Simulation summary

Compound  Space group  System  Functional  Remark  Result
Rb3KCu2Sb2  Pm  -  PET-MAD-S 1.6+D3(BJ) (machine-learned potential)  doubtful: it relaxed to a cell whose proportions differ from the given one's by over 8%  bulk modulus 19 GPa
Sr2IrInO6  C2/m  -  PBEsol  -  volume 13.1 Å³/atom
ZnGa5  Cmmm  -  PBEsol+D3(BJ)  doubtful: it includes the strain energy of another functional's geometry  formation energy 0.00 eV/atom
HfLi4Zn  F-43m  -  SOGGA  -  density of states within about 0.2 eV of the Fermi level 0.358 states/eV per atom
Zr2CuAsP  P3m1  -  AM05  -  density of states within about 0.2 eV of the Fermi level 0.473 states/eV per atom
Sr2Pd2TeSeO12  C2  -  PBEsol  -  transverse speed of sound in a polycrystal 2.988 km/s; elastic Debye temperature 417.4 K
SbPOCl8  Pnma  P = 1.5 GPa  rev-vdW-DF2  without LO-TO splitting  highest zone-center phonon 1105 cm-1
W2CrTe4Se2  P3m1  NM calculation  LDA  -  density of states within about 0.4 eV of the Fermi level 0.343 states/eV per atom
Hg2SSe  Pmmn  -  r2SCAN+rVV10  doubtful  density of states within about 0.2 eV of the Fermi level 0.418 states/eV per atom
ThCr2Si2-type BaRh2As2  I4/mmm  -  MS2  -  density of states within about 0.2 eV of the Fermi level 0.583 states/eV per atom
C10H8N6  P21/c  -  SCAN0  -  theoretical smallest direct gap 5.242 eV
Ti4CrN4  I4/m  under biaxial strain of +3.6% in the (001) plane  HSE06  -  volume 10.8 Å³/atom
CdAl4Se7  C2/c  -  r2SCAN  -  volume 26.4 Å³/atom
BiSbSe3  Cm  -  PBEsol  -  volume 29.4 Å³/atom
HfTiIr4Zn2  I-4m2  under biaxial strain of +1.6% in the (001) plane  PBEsol  -  density of states within about 0.4 eV of the Fermi level 0.403 states/eV per atom; energy relative to the unstrained cell 1.276 meV/atom; mean in-plane stress, positive in tension 0.618 GPa
H4FeNBr3  P63  -  r2SCAN  -  volume 17.0 Å³/atom
Hf2Sn3S4Se6  P3m1  -1.5% biaxial strain in the (0001) plane  TASK  -  theoretical smallest direct gap 1.730 eV
Li3BiTe4  I4/mmm  -  LDA  -  density of states within about 0.2 eV of the Fermi level 0.915 states/eV per atom
RbSmO2  R-3m  under uniaxial strain of +1.5% in the [0001] direction  r2SCAN  -  density of states within about 0.2 eV of the Fermi level 1.322 states/eV per atom; mean Fermi velocity 0.242 10⁵ m/s; spin polarisation near the Fermi level 100 %; largest spin moment on one atom 4.881 μB
TiAl2  I41/amd  under biaxial strain of +2% in the (001) plane  r2SCAN  -  strain normal to the (001) plane -1.169 %
Na2TlPSe4  I-42m  -  PBEsol  -  lowest optical phonon at the zone centre (negative if imaginary) 13.27 cm⁻¹; mean electronic relative permittivity 6.255; long-wavelength refractive index (mean over directions) 2.501
In4Ga2Sb3As3  P-4m2  -  WC  -  theoretical band gap 0.00 eV
LiYRhSb  F-43m  -  HSE06  without LO-TO splitting  highest zone-center phonon 342 cm-1
CoPtNi2Si4  I4mm  -  r2SCAN  -  density of states within about 0.2 eV of the Fermi level 0.291 states/eV per atom; shear modulus (Hill average) 67.53 GPa; Young's modulus (Hill average) 179.3 GPa; elastic constant C11 275.4 GPa; elastic constant C12 165.7 GPa; elastic constant C13 116.9 GPa